Computed values

When AlB7N8 (Cmm2) is calculated with DFT (LDA), the calculated bandgap is 3.86 eV. We ran DFT-PBE on orthorhombic Ba2YGaS5 (Cmc2_1) (biaxial ε∥ = -1.5%, (010) plane) and found that its calculated bandgap is 1.77 eV.